First-principles data

formula	case	functional	remark	result
3-atom Rh cluster on bare hexagonal La₂O₃(0001)	lowest-energy geometry found, no chemical reaction with the support	r²SCAN+rVV10	this method missed its lab check	Eb/n relative to isolated adatoms (positive = attractive) 0.88 eV; energy required to detach a single atom from the cluster onto the bare surface as an isolated adatom 1.70 eV; E_form per atom (vs. bulk metal) 2.50 eV; energy released per atom on forming the adsorbed cluster from free gas-phase atoms (positive if exothermic) 3.29 eV
Fe_6/SiO₂(101) (α-cristobalite, 2.4 OSiMe3 nm⁻², 2.4 OH nm⁻²)	lowest-energy geometry found, no chemical reaction with the support	DFT-PBEsol	the same calculation in r2SCAN+rVV10 missed its lab check; may include a change of the surface itself; an atom lies within the surface; includes the cost of raising sunken adatoms to the surface; rests on an intact structure that is metastable against reacting with the surface	Eb/n relative to isolated adatoms (positive = attractive) 2.54 eV; energy required to detach a single atom from the cluster onto the bare surface as an isolated adatom 3.03 eV
a 3-atom Ti cluster on bare tetragonal W2N(001), of the β-Mo2N type	lowest form found, unreacted with the surface	DFT-PBEsol	the same calculation in r2SCAN+rVV10 missed its lab check; the intact adatom is only metastable; rests on an intact structure that is metastable against reacting with the surface; the surface is metastable, as it has a lower form	Eb/n relative to isolated adatoms (positive = attractive) 0.28 eV; energy required to detach a single atom from the cluster onto the bare surface as an isolated adatom 0.50 eV
cluster of 4 Al atoms on a MoTe₂ monolayer	lowest-energy geometry found, no chemical reaction with the support	DFT-PBEsol	the same calculation in r2SCAN+rVV10 missed its lab check	Eb/n relative to isolated adatoms (positive = attractive) 0.72 eV; energy required to detach a single atom from the cluster onto the bare surface as an isolated adatom 1.60 eV; E_form per atom (vs. bulk metal) 1.52 eV; energy released per atom on forming the adsorbed cluster from free gas-phase atoms (positive if exothermic) 2.29 eV; fragmentation energy into adsorbed clusters of 2 and 2 atoms 1.88 eV
6-atom Al cluster on TiN(111) terminated by a complete F layer at the positions of the next N layer	lowest-energy geometry found, no chemical reaction with the support	r²SCAN+rVV10	this method missed its lab check; the intact adatom is only metastable; rests on an intact structure that is metastable against reacting with the surface; an idealized termination	Eb/n relative to isolated adatoms (positive = attractive) 1.08 eV
Bi_6/β-Si₃N₄(101̄0), NH₂ density 4.5 nm⁻², NH density 4.5 nm⁻²	lowest-energy geometry found, no chemical reaction with the support	DFT-PBEsol	the same calculation in r2SCAN+rVV10 missed its lab check	Eb/n relative to isolated adatoms (positive = attractive) 2.29 eV; energy required to detach a single atom from the cluster onto the bare surface as an isolated adatom 2.86 eV; energy released per atom on forming the adsorbed cluster from free gas-phase atoms (positive if exothermic) 2.43 eV; fragmentation energy into adsorbed clusters of 4 and 2 atoms 1.07 eV; fragmentation energy into adsorbed clusters of 3 and 3 atoms 1.81 eV
a 4-atom Bi cluster on bare WC(0001), ending in W	lowest form found, unreacted with the surface	DFT-PBEsol	the same calculation in r2SCAN+rVV10 missed its lab check; a larger cell may hold a lower, longer shape	Eb/n relative to isolated adatoms (positive = attractive) 0.11 eV; energy required to detach a single atom from the cluster onto the bare surface as an isolated adatom 0.11 eV; energy released per atom on forming the adsorbed cluster from free gas-phase atoms (positive if exothermic) 4.54 eV; fragmentation energy into adsorbed clusters of 2 and 2 atoms 0.36 eV
a 3-atom Mg cluster on Ir(111)	lowest form found, unreacted with the surface	DFT-PBEsol	the same calculation in r2SCAN+rVV10 missed its lab check	Eb/n relative to isolated adatoms (positive = attractive) -0.10 eV; energy required to detach a single atom from the cluster onto the bare surface as an isolated adatom -0.08 eV; E_form per atom (vs. bulk metal) -1.00 eV; energy released per atom on forming the adsorbed cluster from free gas-phase atoms (positive if exothermic) 2.72 eV